Computed values

At the BKS (force field) level, low cristobalite (silica) shows an energy relative to the P6422 structure of 45.38 meV/atom.